First-principles data

dissociation of GaHF₂ into GaF₂ and H in the gas phase by PBE0-D3(BJ)//ωB97X-D3(BJ) (remark: not checked against measurements) -> dissociation energy at 0 K 3.25 eV
amorphous Si₃N₄ surface with 4.3 NH₂ nm⁻² and 4.3 NH nm⁻², reaction [C2F3O2]* + MoO2Cl2 → Cl* + [C2F3O2]MoO2Cl at a full inhibitor layer of CF3COOH (bound by CF3COOH + NH2* → C2O2F3* + NH3; 3.4 per nm²), less one molecule per cell,, 1.16 nm² periodic slab model by HSE06-D3(BJ)//r2SCAN+rVV10 (remark: not checked against measurements; its edge-sharing tetrahedra may be unusually reactive; one patch of a glass that a learned potential made; the slab has a lower form) -> transition-state level, with the zero of energy at the separated reactants 0.93 eV, E_a from the adsorbed state 1.96 eV, ΔE_r for forming the adsorbed products from the non-interacting reactants 0.01 eV, energy of the separated products relative to the separated reactants 0.60 eV